First-principles data

* layer of adsorbed CHC on Si-terminated ZrSi₂(021) (lattice parameters c < a < b), supercell area of 0.92 nm²: r²SCAN+rVV10//rev-vdW-DF2 (remark: not checked against measurements; the surface itself rearranges; lies above a mixture of thinner and denser layers in rev-vdW-DF2) mean formation energy per adsorbate (7.6 per nm², against CH4(g) and H2(g)) 3.43 eV, mean formation energy per adsorbate (8.7 per nm², against CH4(g) and H2(g)) 3.53 eV, mean formation energy per adsorbate (10.9 per nm², against CH4(g) and H2(g)) 3.71 eV